crystal & symmetry & experiment & method & formation energy [eV per atom] \\
\hline
TaTe2Cl2 & P-1 & - & r²SCAN+rVV10 & -0.86 \\
LaLuAl2O6 & R3 & - & r2SCAN & -3.56 \\
Pd2ZrSn & Fm-3m & - & r2SCAN & -0.75 \\
TlAsSe2 & P1 & - & r2SCAN & -0.29 \\
NaCl-type PaAs & - & - & PBE & -1.07 \\
Y3Ir2PtSn3 & P-62m & - & r2SCAN & -0.98 \\
ScNi4Pd & F-43m & - & PBE & -0.39 \\
SmNiBC & P4/nmm & - & r2SCAN & -0.52 \\
BePtF6 & R-3 & - & r2SCAN & -2.16 \\
rock-salt YP & Fm-3m & formation enthalpy = -73.7 kcal/mol (NaCl type) & r²SCAN+rVV10 & -1.89 \\
Al2SeS & P2/m & - & r²SCAN+D4 & -0.90 \\
AgCuO2 & C2/m & - & r2SCAN & -0.48 \\